Compound, Case, Functional, Remark, "Segregation energy at the most stable site, relative to a substitutional site in bulk RhAl (negative = favorable segregation) [eV]"
Nb_Rh at the Σ3 (112)[1-10] STGB in CsCl-type RhAl, solute concentration at the boundary of 1 atom/0.87 nm², r2SCAN meta-GGA, not checked against measurements, -0.96